Simulation summary

Task: estimate the r2SCAN+D3 result for amorphous As24Ge21.5Se54.5 (remark: a learned potential made the glass).
Answer: theoretical gap without tail states 1.69 eV

Task: estimate the r2SCAN with HSE06's shift result for amorphous Si87Y13 oxynitride with 54% N (remark: a learned potential made the glass).
Answer: theoretical Tauc gap 4.65 eV and refractive index at 633 nm 1.855

Q: What does r2SCAN+rVV10 give for amorphous Ge43Te57 (remark: a learned potential made the glass)?
A: The density is 5.506 g/cm³, the Young's modulus is 27.7 GPa, the mean coordination is 2.90, the mean bond length is 2.715 Å and the formation energy is 0.0580 eV/atom.

Task: estimate the r2SCAN with HSE06's shift result for amorphous Sb47Se13Te40 (remark: a learned potential made the glass).
Answer: refractive index at 1550 nm 5.109

Task: estimate the DFT-r2SCAN result for amorphous Nb0.54Ti0.3Si0.16O2.27 (remark: a learned potential made the glass).
Answer: static dielectric constant 18.7

Task: estimate the r2SCAN with HSE06's shift result for amorphous Si0.53Na0.26Zr0.12Ti0.09O1.61 (remark: a learned potential made the glass).
Answer: theoretical Tauc gap 4.80 eV and refractive index at 633 nm 1.635

Task: estimate the DFT-r2SCAN result for amorphous Ta0.5Nb0.44Si0.06O2.47 (remark: a learned potential made the glass).
Answer: static dielectric constant 20.2

Q: What does a learned potential give for amorphous Si0.65Al0.29Y0.06OxNy (N/(N+O) = 0.2)?
A: The density is 2.742 g/cm³, the number density is 76.65 atoms/nm³ and the mean coordination of the cations is 4.205.

Q: What does DFT-r2SCAN give for amorphous Si0.59Ta0.3La0.11O2.095 (remark: a learned potential made the glass)?
A: The formation energy is -3.006 eV/atom.

Task: estimate the r2SCAN+rVV10 result for amorphous Si70B16Mg14 oxynitride with 61% N (remark: a learned potential made the glass).
Answer: mean bond length 1.735 Å and formation energy -1.72 eV/atom

Q: What does r2SCAN with HSE06's shift give for amorphous As27Ge22Se15Te36 (remark: a learned potential made the glass)?
A: The refractive index at 1550 nm is 3.916.

Q: What does DFT-r2SCAN give for amorphous Zr74Si18Cu8 (remark: a learned potential made the glass)?
A: The density is 6.254 g/cm³, the mean coordination is 12.1, the mean bond length is 3.093 Å and the formation energy is -0.287 eV/atom.

Q: What does r2SCAN+rVV10 give for amorphous Hf0.45Ba0.22Ti0.2Zr0.13O1.78 (remark: a learned potential made the glass)?
A: The density is 6.873 g/cm³, the Young's modulus is 99.9 GPa, the mean coordination of the cations is 6.50, the mean bond length is 2.280 Å and the formation energy is -3.59 eV/atom.

Q: What does DFT-r2SCAN give for amorphous C-Si (40 at.% Si, balance C, density 2.815 g/cm³) (remark: a learned potential made the glass)?
A: The static dielectric constant is 13.3.

Task: estimate the r2SCAN with HSE06's shift result for amorphous Sb21Ge7Te72 (remark: a learned potential made the glass; this method failed a lab check: Tauc gap, between like materials).
Answer: theoretical Tauc gap 0.405 eV

Q: What does DFT-HSE06 give for amorphous As28Se6.5Si13Te52.5 (remark: a learned potential made the glass)?
A: The theoretical gap without tail states is 1.63 eV.

Task: estimate the DFT-r2SCAN result for amorphous Ge17Se41Si42 (remark: a learned potential made the glass).
Answer: static dielectric constant 11.6

Q: What does DFT-r2SCAN give for amorphous Ta72Al20Ni8 (remark: a learned potential made the glass)?
A: The density is 13.50 g/cm³, the mean coordination is 12.4, the mean bond length is 2.913 Å and the formation energy is -0.0101 eV/atom.

Task: estimate the DFT-r2SCAN result for amorphous Si0.51Mg0.33Y0.16O1.59 (remark: a learned potential made the glass).
Answer: formation energy -3.075 eV/atom

Q: What does r2SCAN+rVV10 give for amorphous B0.66Si0.19Al0.15O1.595 (remark: a learned potential made the glass)?
A: The density is 2.035 g/cm³, the Young's modulus is 36.6 GPa, the mean coordination of the cations is 3.37, the mean bond length is 1.494 Å and the formation energy is -2.69 eV/atom.

Q: What does r2SCAN+rVV10 give for amorphous As27S14Sb32Te27 (remark: a learned potential made the glass)?
A: The density is 5.339 g/cm³, the Young's modulus is 24.1 GPa, the mean coordination is 2.70, the mean bond length is 2.684 Å and the formation energy is 0.00804 eV/atom.

Task: estimate the r2SCAN with HSE06's shift result for amorphous Ge16Sb27Se14Te43 (remark: a learned potential made the glass).
Answer: refractive index at 1550 nm 4.596

Q: What does r2SCAN+rVV10 give for amorphous Ti73Ta27 oxide (remark: a learned potential made the glass)?
A: The density is 5.240 g/cm³, the Young's modulus is 117 GPa, the mean coordination of the cations is 5.65, the mean bond length is 1.950 Å and the formation energy is -3.21 eV/atom.

Q: What does DFT-r2SCAN give for amorphous Ge32Se28Te21S19 (remark: a learned potential made the glass)?
A: The static dielectric constant is 11.1.

Q: What does r2SCAN+rVV10 give for amorphous Ti0.67Ta0.28Pb0.05O2.09 (remark: a learned potential made the glass)?
A: The density is 5.512 g/cm³, the Young's modulus is 101 GPa, the mean coordination of the cations is 5.69, the mean bond length is 1.980 Å and the formation energy is -3.14 eV/atom.

Q: What does DFT-r2SCAN give for amorphous Sn0.6Zn0.4O1.6 (remark: a learned potential made the glass)?
A: The static dielectric constant is 15.8.

Task: estimate the DFT-r2SCAN result for amorphous Hf0.59Ta0.34Ba0.07O2.1 (remark: a learned potential made the glass).
Answer: static dielectric constant 17.5

Q: What does r2SCAN+rVV10 give for amorphous Si0.53Al0.35P0.12O1.885 (remark: a learned potential made the glass)?
A: The density is 2.498 g/cm³, the Young's modulus is 80.1 GPa, the mean coordination of the cations is 4.08, the mean bond length is 1.665 Å and the formation energy is -2.94 eV/atom.

Task: estimate the r2SCAN with HSE06's shift result for amorphous Si0.57Mg0.43OxNy (N/(N+O) = 0.39) (remark: a learned potential made the glass).
Answer: theoretical Tauc gap 4.91 eV and refractive index at 633 nm 1.764

Q: What does DFT-HSE06 give for amorphous Si0.61Ta0.34Al0.05O2.145 (remark: a learned potential made the glass)?
A: The theoretical gap with tail states is 4.97 eV.

Task: estimate the DFT-r2SCAN result for amorphous Ge33Se36Te31 (remark: a learned potential made the glass).
Answer: static dielectric constant 14.0

Task: estimate the r2SCAN+rVV10 result for amorphous Zr59Ta34Hf7 oxide (remark: a learned potential made the glass).
Answer: density 6.636 g/cm³, Young's modulus 122 GPa, mean coordination of the cations 6.29, mean bond length 2.082 Å and formation energy -3.42 eV/atom